Simulation summary

ZrPt7Si5Ge3 (space group Pm); PET-OMat-S (machine-learned potential); lowest ω_opt(Γ) (< 0 if imaginary): 30.30 1/cm
SnSb2S2Te2, sheet, -0.5% biaxial strain in its plane; DFT-PBEsol; lowest ω_opt(Γ) (< 0 if imaginary): 30.66 1/cm